With r2SCAN on HSE06 geometries, we obtain for a Zn–Zn defect pair ($\mathrm{Zn_{Al}}$–$\mathrm{Zn_{Al}}$) in AlN (charge 0, spin 1, about Cs symmetry, nucleus: N with 3 Al at 1.90 Å and 1 Zn at 2.30 Å, 3.16 Å from the atom with the most spin) (remark: sensitive to the k-mesh; in a test radical the isotropic part was over 25% off the all-electron value) an isotropic hyperfine parameter A$_{iso}$ of ¹⁴N of 18.5 MHz and an axial part b of the ¹⁴N hyperfine interaction (A∥ = a$_{iso}$ + 2b) of 14.3 MHz.